Simulation summary

Calculations on the Si(110)/MgB2 interface with r²SCAN yield an interfacial energy γ of 0.75 J m⁻².
With r²SCAN+rVV10, we obtain for the ScSi(010) [Cmcm]/ZrTe5(010) [Cmcm] interface a work of separation W_sep of 1.01 J m⁻², a smallest cross-interface atomic separation of 2.65 Å and a V_CPD of -1.95 eV.
With r²SCAN+rVV10 with HSE06 band edges, we obtain for C2/c Y2GeO5(20-1) on P21/c La2SiO5(010) an Ev(Y2GeO5) - Ev(La2SiO5) of -0.25 eV and an Ec(Y2GeO5) - Ec(La2SiO5) of -0.63 eV.
With r²SCAN+rVV10, we obtain for the Ti2AlC(0001) [P6_3/mmc]/Nb(111) [Im-3m] interface a work of separation W_sep of 3.82 J m⁻², a smallest cross-interface atomic separation of 2.64 Å and a V_CPD of 0.89 eV.
Calculations on the Si(001)/Er3Si5 interface, with Zn segregated at the interface with r²SCAN with HSE06 band edges (remark: this method failed its lab check; 4f levels left out) yield a Schottky barrier height for electrons of 0.12 eV and a Schottky barrier height for holes of 0.99 eV.
Calculations on MoSe2(0001) [P6_3/mmc] deposited on RbLaO2(0001) [R-3m] with r²SCAN+rVV10 with HSE06 band edges yield an Ev(MoSe2) - Ev(RbLaO2) of -0.28 eV and an Ec(MoSe2) - Ec(RbLaO2) of -3.62 eV.
With r²SCAN with HSE06 band edges, we obtain for the AlGaAs2(110)/Mo3Si interface (remark: this method failed a lab check: a barrier's change between two contacts on one III–V crystal; this method failed a lab check: a barrier's change between two nitrides or other such compounds on Si or Ge) a Schottky barrier height for electrons of 0.85 eV and a Schottky barrier height for holes of 0.89 eV.
Calculations on the CuInSe2(110) [I-42d]/CuAlTe2(110) [I-42d] interface, fit 3 with r²SCAN+rVV10 yield an ideal work of separation of 0.39 J m⁻², a min. cross-interface atomic distance of 2.34 Å and an interfacial dipole of 0.14 eV.